{"formula": "elemental silicon", "case": "vanadium at an interstitial site paired with an Au substitutional, charge +2, spin 1, about C2v symmetry, nucleus: V with 9 Si at 2.45 to 2.77 Å and 1 Au at 2.75 Å, part of the defect and with the most spin", "xc": "DD-PBE0 on HSE06 geometries", "remark": "not checked against measurements", "⁵¹V quadrupolar coupling constant [MHz]": 3.31}
{"formula": "rutile TiO₂ with 1 Ti replaced by Lu and 1 O by F in a supercell of 16 formula units", "case": "lowest-energy configuration found, relaxed to zero stress, space group Cm, parent rutile axes with a ≤ b", "xc": "PBEsol", "remark": "the same calculation in PBEsol on the r2SCAN+rVV10 structure missed its lab check; the rutile cell can't hold a distortion that may lower it", "electronic contribution to the permittivity along a": 6.73, "optical dielectric constant along the b axis": 6.73, "optical permittivity ε∞ along c": 8.09}
{"formula": "indium gallium oxide (amorphous, 1 In per 2 Ga)", "case": "O atom (bonded to 1 In and 2 Ga; 2.40 Å from the defect) at an O vacancy holding one H (charge -1; as H on metal; the missing O was bonded to 1 In and 3 Ga; nearest metals Ga at 1.7 Å, Ga at 1.9 Å, Ga at 2.2 Å, In at 2.5 Å and Ga at 3.4 Å)", "xc": "r²SCAN", "remark": "not checked against measurements; a learned potential made the glass; it may ionize in a larger cell; metals trap two of the electrons, and in HSE06 such forms are almost never as stable as charge +1; without the cell's charged background, about 0.2 eV higher per unit of positive charge; with the core hole its sign may differ", "initial-state chemical shift of the O 1s binding energy from its mean in the defect-free film [eV]": 0.05, "O 1s binding energy shift in the initial-state approximation, relative to the same atom without the defect [eV]": -0.05}
{"formula": "inward hydrogen diffusion at Al₃Ti(110) (Al-terminated)", "case": "1.4 H/nm², most stable site at depth ≤ 2.15 Å → most stable site at 2.15–5 Å depth", "xc": "BEEF-vdW on rescaled rev-vdW-DF2 geometries", "remark": "not checked against measurements", "overall electronic energy barrier (w/o ZPVE) [eV]": 0.18}
{"formula": "clean InP(110) surface", "case": "surface In atom (bonded to 3 P, and to As of the adsorbate; 0.5 Å below the adsorbate-free surface's top heavy atom) beside intact adsorbed AsH3, 0.68 nm⁻² coverage", "xc": "r2SCAN on r2SCAN+rVV10 geometries", "ground-state Bader charge of In [e]": 0.88, "Bader atomic charge q(In) in the core-hole final state, hole charge counted [e]": 1.01}
{"formula": "CH₂C(N)NC/RuAl(110) with mixed Al/Ru termination", "xc": "rev-vdW-DF2", "remark": "this method missed its lab check", "formation energy taking CH₄(g), NH₃(g) and H₂(g) as reference states [eV]": 4.10}
{"formula": "gaseous PtI", "case": "name: platinum monoiodide", "xc": "binary-encounter-Bethe (BEB) theory on G0W0 levels//ωB97X-D3(BJ)", "remark": "not checked against measurements", "electron collisional ionisation rate coefficient in a Maxwellian plasma with kT_e = 2 eV [m³/s]": 9.1e-16, "electron collisional ionisation rate coefficient in a Maxwellian plasma with kT_e = 3 eV [m³/s]": 5.8e-15, "electron collisional ionisation rate coefficient in a Maxwellian plasma with kT_e = 5 eV [m³/s]": 3e-14, "electron collisional ionisation rate coefficient in a Maxwellian plasma with kT_e = 10 eV [m³/s]": 1.2e-13}
{"formula": "clean α-Al₂O₃(0001) surface", "case": "etch step COF2(g) → COF (on 1 Al and 1 O) + F (on 1 Al), with the surface's Al-Al, Al-O and Al-O parted (COF2 breaking its C-F bond), lateral cell size: 1.37 nm²", "xc": "r2SCAN+rVV10", "remark": "not checked against measurements; a higher saddle may lie on the way; a lower path may exist", "Ea (from the adsorbed state) [eV]": 0.43, "TS energy relative to isolated reactants [eV]": -0.53, "reverse activation barrier [eV]": 2.30}